compound; space group; theory; theoretical band-gap energy [eV]
tetragonal Al3BBe2S8; P-4; DFT-HSE06; 3.72
PbReO3F3; R3; DFT-HSE06; 4.97